Computed values

Task: estimate the r2SCAN+rVV10 result for a lone W adatom on biaxially stretched graphene (3% tensile strain) (remark: this method missed its lab check on barriers; functionals disagree on its spin).
Answer: activation energy for adatom hopping along the easiest direction 0.028 eV

Q: What does RPBE give for a single Co adatom on 3% biaxially tensile-strained Cu(110) (remark: not checked against measurements; the adatom is metastable, as it's lower once it enters or rearranges the surface)?
A: The activation energy for adatom hopping along the easiest direction is 0.280 eV, the second-lowest directional hopping barrier for surface diffusion is 1.235 eV and the activation barrier for atomic exchange between the adatom and the surface layer is 0.307 eV.